DFT results

r2SCAN+rVV10 run on otherwise uncovered (110) surface of GaAs, reaction C2H5* + H* → C2H6(g) (recombinative desorption) at two top atoms that face each other across a trough (Ga-C2H5 and As-H), A = 1.35 nm² per surface cell finished: Bader partial charge of the reacting gallium atom at the transition state = 0.82 e, Bader partial charge of the reacting arsenic atom at the transition state = -0.62 e, Bader partial charge of the reacting hydrogen atom at the transition state = 0.13 e, Bader partial charge of the reacting carbon atom at the transition state = -0.42 e